Crystal & Space group & Functional & Relative energy of the chalcopyrite form [meV per atom] \\
\hline
RbPaN2 & R-3m & r2SCAN & 311 \\
HgInTe2 & R-3m & r2SCAN+rVV10 & 165 \\